Simulation summary

crystal; symmetry; system; theory; remark; result
amorphous InGaZnO4 of low density (4.75 g/cm³); -; "Ga atom (bonded to 4 O; 3.97 Å from the defect) at an O vacancy (charge 0; the missing O was bonded to 2 Ga and 1 Zn; nearest metals Ga at 2.1 Å, Ga at 2.4 Å, Zn at 2.6 Å, In at 3.6 Å and In at 3.6 Å)"; r2SCAN; "such values missed their lab check; a learned potential made the glass"; "C_Q(⁷¹Ga) 26.0 MHz; ηQ 0.70"
SiH3Me adsorbed on hydroxylated α-Al2O3(0001), with 15.3 bridging OH per nm²; -; 0.73 intact molecules per nm²; r²SCAN+rVV10; -; "net QTAIM charge of the adsorbate 0.01 e; E_vac(after adsorption) − E_vac(before adsorption) 0.13 eV"
gaseous Ru(dmae); -; name: (2-dimethylaminoethoxo)ruthenium; r²SCAN-D4//ωB97X-D3(BJ); a ground state's spin is unsure; ΔE_elec (quartet − doublet) 0.15 eV
amorphous SiO2 of low density; -; reaction Si-O + HF → Si-F + H-O of one molecule with one Si-O bond, at one 1.61 Å bond picked for a low transition state, with the attacked Si bonded to 4 O, and the leaving O to 2 Si at an angle of 125° to the bond; r²SCAN on r²SCAN+rVV10 geometries; "barely checked against measurements; the glass is a bond-switching model; probably about 0.2 eV too low, to judge by coupled cluster on molecules; the highest of 2 saddles"; "barrier height ΔE‡ relative to the infinitely separated molecule and glass 0.48 eV; activation energy Ea from the lowest-energy pre-reaction state at the bond 0.66 eV"
ZrN; Fm-3m, #225; Mo dissolved, rich limits from the elemental reference phases or the onset of spontaneous vacancy formation, neglecting secondary compound phases; RPBE on r²SCAN geometries; not checked against measurements; "Zr-rich equilibrium activation enthalpy of interstitial diffusion, with its most stable site as the zero of energy 8.09 eV; N-rich equilibrium activation enthalpy of interstitial diffusion, with its most stable site as the zero of energy 10.06 eV"
a free-standing (100) film of 5 cation layers cut from antipolar orthorhombic (Pbca) HfO2; -; indexed on a 10.0 × 5.2 × 5.0 Å cell, bare; one-shot HSE06 on r²SCAN+rVV10 orbitals and geometries; "not checked against measurements; the k-mesh can miss a band edge"; "EA (bulk band edge, higher-vacuum-level surface) 2.55 eV; electron affinity (EA) based on the bulk conduction band edge, on the side where the vacuum level is lower 2.31 eV"
nucleophilic cleavage by F⁻ of the Si–N bond in the Si(OH)3-NHSi(OH)3 cluster model of Si3N4 in aqueous media; -; 3 extra explicit H2O, [etchant] = 1 M, associative pathway; ωB97M-V/SMD//B3LYP-D4; this method missed its lab check; product-complex free energy at 25 °C, referenced to the free reactants -12.4 kJ/mol
gas-phase reaction AlBr3(NCMe) → AlBr3 + MeCN; -; NCMe: acetonitrile; a collision-limit estimate on ωB97M(2)//PBE0-D3(BJ); not checked against measurements; "log10 of the upper limit to the high-pressure-limit rate constant (s⁻¹) at 200 °C 5.1; log10 of the upper limit to the high-pressure-limit rate constant (s⁻¹) at 300 °C 7.3; log10 of the upper limit to the high-pressure-limit rate constant (s⁻¹) at 400 °C 8.9"
gaseous MoF2(OH)⁻; -; triplet, anion of: difluoro(hydroxo)molybdenum; ωB97X-D3(BJ); a ground state's spin is unsure; "Mo partial atomic charge (Hirshfeld) 0.08 e; Hirshfeld (stockholder) charge of each F atom -0.37 e; Hirshfeld partial charge of the OH fragment -0.34 e; Hirshfeld Nα − Nβ for the Mo atom 1.84; Hirshfeld ρs per F atom 0.06; sum of Hirshfeld spin populations on O and H of the hydroxo ligand 0.04"
uncovered (111) face of aluminum; -; "C atom (in CF; bonded to F, and to 3 Al of the surface) of reacted CF2 (split into CF (on Al) and F (on Al)), 0.91 nm⁻² coverage"; RPBE ΔSCF on r²SCAN+rVV10 geometries; "not checked against measurements; other products may be lower"; C 1s BE shift from C with 2 bonded F neighbors in CF2 vapor (WF of the adsorbate-free surface added) -10.24 eV
clean (110) facet of W; -; "reaction [I]* + MoCl5 → Cl* + [I]MoCl4* at a full inhibitor layer of iodoethane (bound by EtI → C2H4* + I* + ½ H2; 2.7 per nm²), surface cell area 1.48 nm²"; rev-vdW-DF2//r²SCAN+rVV10; not checked against measurements; "reaction energy to the adsorbed products, relative to the separated reactants -1.02 eV; net reaction energy with reactants and products at infinite separation 1.14 eV"
W in place of one Si atom in the top plane of the Mo/Si-terminated tetragonal MoSi2(110) surface; -; -; rev-vdW-DF2; this method missed its lab check on pure metals; "ΔE_sub (W from W(s), Si to Si(s)) 1.06 eV; energy of the impurity at this site relative to the same kind of site 4.5 Å deep (negative means more stable here) -2.12 eV"